Computed values

Crystal, System, Method, Remark, Lower limit of the base-10 logarithm of the rate of uptake on TiN(100) relative to that on Si3N4 at 350 °C, Upper limit of log10 of the uptake rate on TiN(100) over that on Si3N4 at 350 °C
uncovered TiN(100) vs. amorphous Si3N4 functionalized with NH2 at 4.3/nm² and NH at 4.3/nm², "initial uptake of RuO4 after the inhibitor ethanol (100 Pa; a full layer wherever it stays), precursor at 10 Pa", transition-state theory on rev-vdW-DF2//r2SCAN+rVV10 (no better than guessing on published processes), "this method missed its lab check on sticking probabilities; first steps on ideal surfaces, not a film's selectivity; one patch of a glass that a learned potential made; the limits are for a further step that takes 1 s or no time; the slab has a lower form; this approach missed its lab check on selectivity; uptake on Si3N4 is rough; uptake on TiN(100) is rough", 7.8, 10.1